Calculated properties

vdW-DF3-opt2 gives Ir4Zr3HfSb4 (space group P-42m, #111) a density of states within about 0.4 eV of the Fermi level of 0.354 states/eV per atom and an energy of mixing from HfIrSb and ZrIrSb in the P-42m structure of -14.04 meV/atom.
DFT-PBEsol predicts that a neutral Ba vacancy (site 1 of 2) in Ba3ScHf2O9 (space group P-3m1) (30-atom cell) has a density of states within about 0.4 eV of the Fermi level of 0.810 states/eV per atom.
DFT-HSE06 predicts that an aluminum-on-molybdenum substitution (Al_{Mo}) in CrMoBa2O6 (space group Fm-3m, #225) (1 of 4 replaced) has a density of states within about 0.4 eV of the Fermi level of 0.068 states/eV per atom, a spin polarisation near the Fermi level of -99.13 %, a net spin moment of the cell of 11 μB and a largest spin moment on one atom of 2.537 μB.
DFT-HSE06 gives Al7Ag2Mg3 (space group R-3m, #166) a density of states within about 0.4 eV of the Fermi level of 0.286 states/eV per atom.
DFT-HSE06 predicts that a neutral aluminum vacancy (V_{Al}) (next to 10 Al and 2 Ni) in Al8Ni (space group I4/mmm, #139) (27 atoms/cell) (remark: doubtful) has a density of states within about 0.4 eV of the Fermi level of 0.387 states/eV per atom.
rev-vdW-DF2 predicts that Zn substituting for W in WAl5 (space group P6322) (1 in 8) has a density of states within about 0.4 eV of the Fermi level of 0.260 states/eV per atom.
SOGGA11 gives Pd2PtSc5 (space group Fmmm, #69) a density of states within about 0.4 eV of the Fermi level of 1.098 states/eV per atom.
DFT-HSE06 predicts that an arsenic-on-gallium substitution (As_{Ga}) in GaNb2C MAX phase (space group P63/mmc, #194) (1 of 8 replaced) has a density of states within about 0.4 eV of the Fermi level of 0.333 states/eV per atom.
mBEEF gives Ti2NAs (space group P63/mmc, #194) a density of states within about 0.4 eV of the Fermi level of 0.364 states/eV per atom.
DFT-PBEsol gives an aluminum-on-rhodium substitution (Al_{Rh}) in L12 Rh3Ta (space group Pm-3m, #221) (8.33% Al doping) a density of states within about 0.4 eV of the Fermi level of 0.507 states/eV per atom.
DFT-HSE06 gives a cadmium-on-tin substitution (Cd_{Sn}) (site 1 of 2) in Sn3Cu4AgNi8 (space group Pmmm, #47) (1 of 6 replaced) a density of states within about 0.4 eV of the Fermi level of 0.279 states/eV per atom.
HSE12s predicts that a neutral Ga interstitial in MgGa3 (space group Pm-3m) (32-atom cell) (remark: doubtful) has a density of states within about 0.4 eV of the Fermi level of 0.317 states/eV per atom.